First-principles data

compound	case	method	stiffened longitudinal acoustic velocity along c [km s⁻¹]
Zn and W co-doped wurtzite AlN (12.5% and 4.17% of cation sites, respectively)	stress-free, Al40Zn6W2N48 SQS supercell, one configuration	hybrid DFT (HSE06)	9.22